Computed values

With DFT-PBEsol, we obtain for V<sub>10</sub>Ru (space group C2/m) (biaxially strained by -2% in the (001) plane) an atomic volume of 12.8 Å^3/atom.